formula	space group	method	ρ(300 K) for 8 nm × 8 nm wire [micro-ohm cm]
MoRe2B	Cmcm	GGA-PBEsol	38.6
Ti$_5$N$_4$	I4/m	GGA-PBEsol	52.1
Sc$_2$Ta$_3$Ge$_4$	Pnma	GGA-PBEsol	105.7